LDA gives cubic calcium hexafluoroplumbate (CaPbF6) (space group Fm-3m, No. 225) (external pressure of 4 GPa) a mean electronic relative permittivity of 2.111, a long-wavelength refractive index (mean over directions) of 1.453 and a birefringence (extraordinary less ordinary index) of 0.000.

PET-OMat-S (machine-learned potential) gives TiTaGe (space group I4/mmm) an energy of formation of -0.5 eV per atom.

WC predicts that rhombohedral BaCaPdGa (space group R3m, No. 160) (remark: doubtful) has a mean Fermi velocity of 3.019 10⁵ m/s.

HSE03 gives PbGe (space group Cm) a density of states within about 0.2 eV of the Fermi level of 0.234 states/eV per atom.

SCAN gives rhombohedral Ga3AlN3As (space group R3m, No. 160) (remark: doubtful: the gap is so narrow that the bands may be crossed or inverted) a calculated smallest direct gap of 0.076 eV.

revTPSS predicts that rhombohedral Mg4Rh3Ni (space group R-3m, No. 166) has a density of states within about 0.2 eV of the Fermi level of 0.485 states/eV per atom.

GGA-PBEsol predicts that orthorhombic Al5PAs2Sb2 (space group Imm2, No. 44) has a longitudinal speed of sound in a polycrystal of 5.480 km/s, a transverse speed of sound in a polycrystal of 3.061 km/s and an elastic Debye temperature of 348.3 K.

HISS+SOC gives orthorhombic LaInAlSn (space group Pmmm, No. 47) a calculated band gap of 0.0 eV.

PET-OMat-S (machine-learned potential) gives Pb5Se3Te2 (space group Immm) a lowest optical phonon at the zone centre (negative if imaginary) of -33.73 cm⁻¹.

GGA-PBEsol gives monoclinic Al3InS6 (space group Cm, No. 8) (remark: without LO-TO splitting) a top optical phonon of 514 cm⁻¹.

PET-OMat-S (machine-learned potential) predicts that wolframite-type magnesium molybdate (under biaxial strain of -3.6% in the (001) plane) has an energy relative to the unstrained cell of 22.49 meV/atom and a mean in-plane stress, positive in tension of -9.548 GPa.

PET-MAD-S 1.6 (machine-learned potential) gives AuPd2In3 (space group P4/mmm) a bulk modulus of 107 GPa.

rMS-RPBEl predicts that tetragonal K2CdGeSe4 (space group I-4, No. 82) has an energy of formation of -0.8 eV per atom.

PET-OMAD-S (machine-learned potential) predicts that RbTlO2 (space group R-3m) has a volume of 17 Å³ per atom.

r²SCAN gives triclinic MgGa2SeS2Te (space group P1, No. 1) a lattice constant a of 5.672 Å, a lattice constant b of 5.919 Å, a lattice constant c of 6.596 Å, a density of 4.024 g/cm³ and a mean distance to the nearest neighbour of 2.384 Å.

optB86b-vdW gives ZrOsSn (space group P-62m) (remark: doubtful: it includes the strain energy of another functional's geometry) an energy of formation of -0.3 eV per atom.

r²SCAN+SOC predicts that Zr2TiZn (space group P42/mmc) has a density of states within about 0.2 eV of the Fermi level of 0.954 states/eV per atom.

LDA predicts that monoclinic TeCl3 (space group Cm, No. 8) (external pressure of 6 GPa) has a lowest optical phonon at the zone centre (negative if imaginary) of 67.21 cm⁻¹.

HSEsol predicts that tetragonal WPt (space group P4/nmm, No. 129) has a lowest optical phonon at the zone centre (negative if imaginary) of 51.37 cm⁻¹.

r²SCAN predicts that tetragonal Zr2Cd3 (space group P4/nmm, No. 129) has a lowest optical phonon at the zone centre (negative if imaginary) of 41.65 cm⁻¹.

rVV10 gives rhombohedral CaCsSCl (space group R3m, No. 160) (same cell size and shape as CaTlSCl) a lowest optical phonon at the zone centre (negative if imaginary) of 88.92 cm⁻¹.

HSE gives Sr2IrPtCN (space group F222) (remark: doubtful: the cell and its end members may not have kept one structure) an energy of mixing from Sr2IrPtN2 and Sr2IrPtC2 in the Pmmm structure of -60.34 meV/atom.

DD-RSH-CAM gives rhombohedral GaSF (space group R3m, No. 160) (external pressure of 8 GPa) a calculated smallest direct gap of 5.998 eV.

HSE predicts that hexagonal Ca2Ag8ZnHg (space group P-6m2, No. 187) has a volume of 21 Å³ per atom.